Calculated properties

r2SCAN+rVV10 run on interstitial H near the interface of amorphous Al2O3 on monolayer WSe2, 0.4 Å into the monolayer WSe2 from interface 2, bonded to 1 O at charge +1, bonded to 1 Al at charge -1 (remark: one site in one model; includes a wider rearrangement of the stack; not converged with the cell's size; its depth differs with its charge; the same calculation in HSE06 missed its lab check) finished: thermodynamic charge transition level ε(+1/-1) relative to the valence band maximum of monolayer WSe₂ = 1.04 eV